First-principles data

Crystal, System, Method, Remark, Result
Al(CH₃)₂Cl₂ on Al-terminated θ-CuAl₂(001), -, RPBE//rev-vdW-DF2, "the same calculation in rev-vdW-DF2 missed its lab check; some starts fell apart, so it may be short-lived", "ΔE_form (ref. Al(s), CH₄(g), HCl(g), H₂(g)) -1.55 eV"
non-crystalline silicon oxycarbide containing 9 atom % C but no H (simulation cell Si₄₂C₁₀O₆₄), "reaction Si-O + HCl → Si-Cl + H-O of one molecule with one Si-O bond, in the reaction product, for a 1.66 Å bond chosen as representative, where the Si under attack was bound to 3 O and 1 C and the departing O to 2 Si at 129° to the bond", r2SCAN+rVV10, the glass is a bond-switching model, Si–O distance for the scissile bond (attacked to departing atom) 2.90 Å; separation between the Si under attack and the incoming molecule's Cl 2.04 Å; separation between the incoming molecule's Cl and the transferred H 3.19 Å; interatomic distance between the departing O and the migrating H 0.97 Å